MnFe2O4 (space group Pm) by derived from the RPA on the spins' coupling (on r2SCAN+U's orbitals) => absolute difference in energy between parallel spins and the best other order by the RPA 181 meV per magnetic atom